With r2SCAN+rVV10, we obtain for ZrK$_2$S$_3$ (No. 15) a ΔE$_f$ of -1.7 eV per atom.